- SrZrO3 (space group R3m, No. 160): DD-RSH-CAM with spin-orbit coupling calculated excess of the least direct gap over the band gap by DD-RSH-CAM 0.51 eV
- cubic BAs (space group F-43m, No. 216): DD-RSH-CAM with spin-orbit coupling calculated excess of the least direct gap over the band gap by DD-RSH-CAM 2.22 eV
- GeSiS3 (space group P2_1/c, No. 14): DD-RSH-CAM with spin-orbit coupling calculated excess of the least direct gap over the band gap by DD-RSH-CAM 0.00 eV
- CuMg2GaSe4 (space group Pmn2_1, No. 31): DD-RSH-CAM with spin-orbit coupling calculated excess of the least direct gap over the band gap by DD-RSH-CAM 0.00 eV
- Ba3Sn2O7 (space group I4/mmm): DD-RSH-CAM with spin-orbit coupling calculated excess of the least direct gap over the band gap by DD-RSH-CAM 0.23 eV
- CsLuCdTe3 (space group Cmcm, No. 63): DD-RSH-CAM with spin-orbit coupling calculated excess of the least direct gap over the band gap by DD-RSH-CAM 0.10 eV
- rhombohedral CdTiO3: DD-RSH-CAM with spin-orbit coupling calculated excess of the least direct gap over the band gap by DD-RSH-CAM 0.08 eV
- LiTaO2 (space group P6_3/mmc, No. 194): DD-RSH-CAM with spin-orbit coupling calculated excess of the least direct gap over the band gap by DD-RSH-CAM 0.00 eV
- Be2SnGeP4 (space group I-4): DD-RSH-CAM with spin-orbit coupling calculated excess of the least direct gap over the band gap by DD-RSH-CAM 0.16 eV
- PbSO3 (space group Pnma, No. 62): DD-RSH-CAM with spin-orbit coupling calculated excess of the least direct gap over the band gap by DD-RSH-CAM 0.00 eV
- matlockite (PbClF) (space group P4/nmm, No. 129): DD-RSH-CAM with spin-orbit coupling calculated excess of the least direct gap over the band gap by DD-RSH-CAM 0.12 eV
- Cu2MgSiSe4 (space group I-4, No. 82): DD-RSH-CAM with spin-orbit coupling calculated excess of the least direct gap over the band gap by DD-RSH-CAM 0.00 eV
- LiHg2AlSe4 (space group I-4, No. 82): DD-RSH-CAM with spin-orbit coupling calculated excess of the least direct gap over the band gap by DD-RSH-CAM 0.00 eV
- CaLaAlO4 (space group P2_12_12_1, No. 19): DD-RSH-CAM with spin-orbit coupling calculated excess of the least direct gap over the band gap by DD-RSH-CAM 0.00 eV
- ordered Ge0.125Si0.875 (space group P-43m, No. 215): DD-RSH-CAM with spin-orbit coupling calculated excess of the least direct gap over the band gap by DD-RSH-CAM 0.00 eV
- Sr2(O2)F2 (space group C2/m, No. 12): DD-RSH-CAM with spin-orbit coupling calculated excess of the least direct gap over the band gap by DD-RSH-CAM 0.41 eV
- CuCdVO4 (space group Cmcm, No. 63): DD-RSH-CAM with spin-orbit coupling calculated excess of the least direct gap over the band gap by DD-RSH-CAM 0.08 eV
- Ge2Se3 (space group P21/c): DD-RSH-CAM with spin-orbit coupling calculated excess of the least direct gap over the band gap by DD-RSH-CAM 0.00 eV
- SrAlSiN3 (space group Pmn2_1, No. 31): DD-RSH-CAM with spin-orbit coupling calculated excess of the least direct gap over the band gap by DD-RSH-CAM 0.02 eV
- Rb6CdO4 (space group P6_3mc, No. 186): DD-RSH-CAM with spin-orbit coupling calculated excess of the least direct gap over the band gap by DD-RSH-CAM 0.06 eV
- hexagonal Ga2S3 (space group P61): DD-RSH-CAM with spin-orbit coupling calculated excess of the least direct gap over the band gap by DD-RSH-CAM 0.00 eV
- HoAgTe2 (space group P-42_1m, No. 113): DD-RSH-CAM (remark: 4f levels left out) calculated excess of the least direct gap over the band gap by DD-RSH-CAM 0.03 eV
- BaGe4O9 (space group P321, No. 150): DD-RSH-CAM with spin-orbit coupling calculated excess of the least direct gap over the band gap by DD-RSH-CAM 0.00 eV
- MgHgZn2S4 (space group I-42m, No. 121): DD-RSH-CAM with spin-orbit coupling calculated excess of the least direct gap over the band gap by DD-RSH-CAM 0.00 eV